r²SCAN with HSE06 band edges run on CoPSe (Pbca), Co vacancy, in the growth that favours it most (remark: further charges may be stable) finished: midgap formation energy = 2.75 eV